DFT results

gas-phase reaction MgCl(NHMe) → MgCl + NHMe by ωB97M-V//PBE0-D3(BJ) in PySCF (remark: not checked against measurements) -> bond dissociation enthalpy (BDE) at 298 K 309.8 kJ mol⁻¹
wurtzite ZnO (space group P6_3mc), Cu_Zn-F_O, minimum-energy configuration at every charge state by DFT-HSE06 (remark: it may have changed its form; not checked against measurements) -> CTL (+1/0) referenced to the valence band edge, -2% in-plane biaxial strain on (001) 2.015 eV